Calculated properties

Crystal  Space group  Case  Functional  Remark  Result  experiment
Co1 Cr1 O3  R3c, #161  -  GGA-PBE  not the ground state; doubtful  average electron effective mass 4.16 m_0  -
51R-SiC  -  ε_[0001] = -0.75%, uniaxial  r²SCAN  -  mean transverse normal strain 0.062 %  -
Si  Pm-3m  -  GGA-PBE  -  density of electronic states g(E) within roughly 0.2 eV on either side of the Fermi level 0.433 states/eV per atom; mean Fermi speed 13.25 10⁵ m/s; arithmetic mean of the Voigt and Reuss shear moduli 27.34 GPa; aggregate Young's modulus Y (VRH) 75.22 GPa; elastic stiffness constant C11 193.6 GPa; elastic stiffness constant C12 54.16 GPa  Si (Fd-3m): shear modulus 66.5 GPa; Si (diamond, Fd-3m): Young's modulus 169 GPa (298 K, in the (111) plane)
Cl1 Mn2 N1  P3m1, #156  -  MS2  -  total magnetic moment per atom 1.0 μB per atom  -
Cr2 N7 Ti5  C2/m, #12  C2/m ordered phase, 48% dissimilar pairs  r²SCAN  doubtful: it includes the strain energy of another functional's geometry  formation energy per atom -1.6 eV per atom  -
Pb2LaIrO6  R-3  -  MACE-MPA-0 (machine-learned potential)  -  arithmetic mean of the Voigt and Reuss shear moduli 25.49 GPa; aggregate Young's modulus Y (VRH) 69.13 GPa; elastic stiffness constant C11 109.9 GPa; elastic stiffness constant C12 63.45 GPa; elastic stiffness constant C13 58.80 GPa; elastic stiffness constant C33 140.7 GPa  -
TiNb6N7  R-3m  -  GGA-PBE  -  computed bandgap energy 0.0 eV  -
Al1 Ga1 In2 O6  R3, #146  +1.6% (0001) biaxial strain  MACE-MPA-0 (machine-learned potential)  -  strain energy 6.520 meV per atom; half-trace of the in-plane stress tensor (compression negative) 5.737 GPa  -
Ir4 Nb3 Si4 W1  Pm, #6  -  MACE-MPA-0 (machine-learned potential)  without LO-TO splitting  highest phonon wavenumber at q = 0 (without LO–TO splitting) 396 cm^-1  -
Br2 K1 O8 Rb1  R3m, #160  -  LDA  -  volume per atom 18 Å³/atom  -
PdNiGe2  P21/m  -  GGA-PBE  -  shortest Ni–X distance (X in the first shell) 2.358 angstrom; longest Ni–X distance (X = first-shell neighbor) 2.937 angstrom  -
TaTiNb2Cu4  P4mm  at 16 GPa  TPSS  -  density of electronic states g(E) within roughly 0.2 eV on either side of the Fermi level 0.792 states/eV per atom  -
Li2 Mn1 O4 Si1  Fmm2, #42  +1% (100) biaxial strain  GGA-PBEsol  -  length of lattice vector a 6.195 angstrom; b 6.311 angstrom; lattice parameter c 8.585 angstrom; theoretical density 3.184 g cm⁻³; avg. NN distance rNN 1.779 angstrom; shortest O–X distance (X in the first shell) 1.654 angstrom  -
Ba1 I1 K3 Se2  P4/mmm, #123  with the lattice vectors of K3BaSe2Br  GGA-PBEsol  doubtful: differences from other cells or methods may come from unequal k-meshes, smearings or other settings  average ε∞ 4.060  -
Al5 As5 Ga1 P1  P3m1, #156  -2.25% biaxial strain parallel to (0001), zero out-of-plane strain  GFN1-xTB (tight binding)  -  strain energy 10.56 meV per atom; half-trace of the in-plane stress tensor (compression negative) -4.605 GPa  -
Se6 Sn2 Ti1  -  atomically thin sheet, uniaxially strained by -3% along a shortest lattice vector  HSE  -  vacuum work function 5.7 eV  -